PtAg (P3̄m1), lattice parameters set to AuAg values; PBEsol; electron-phonon resistivity at 300 K 12.6 μΩ·cm
AgPdP (F4̄3m); r2SCAN; electron-phonon resistivity at 300 K 20.0 μΩ·cm
GaAlNAs (R3m); PBEsol; electron-phonon resistivity at 300 K 48.4 μΩ·cm
RuNiAl2 (Fm-3m); r2SCAN; electron-phonon resistivity at 300 K 7.3 μΩ·cm
BaPtGa3 (I4mm); PBEsol; electron-phonon resistivity at 300 K 25.7 μΩ·cm
TaTiGe (P-62m); PBEsol (remark: doubtful); electron-phonon resistivity at 300 K 122.4 μΩ·cm
ZnNiP (F4̄3m); r2SCAN; electron-phonon resistivity at 300 K 19.7 μΩ·cm
HfZrGe₂ (R3̄m); r2SCAN; electron-phonon resistivity at 300 K 28.4 μΩ·cm
TaNb₃ (Cmcm); PBEsol; electron-phonon resistivity at 300 K 19.5 μΩ·cm
MgLaPd₂Al (I4̄m2); r2SCAN; electron-phonon resistivity at 300 K 21.6 μΩ·cm
AuAg (Pmma); PBEsol; electron-phonon resistivity at 300 K 2.8 μΩ·cm
Sr₂CaMg₃ (P4/mmm); PBEsol; electron-phonon resistivity at 300 K 20.0 μΩ·cm
dimolybdenum nitride (Mo₂N) (Pmmn); r2SCAN; electron-phonon resistivity at 300 K 25.9 μΩ·cm
Mg₄PdAg₂ (R3̄m); r2SCAN; electron-phonon resistivity at 300 K 7.4 μΩ·cm
TiWMo₂Si₈ (Pmmm); r2SCAN; electron-phonon resistivity at 300 K 18.3 μΩ·cm
Zr₂ZnGa₃ (R3̄m); PBEsol; electron-phonon resistivity at 300 K 32.3 μΩ·cm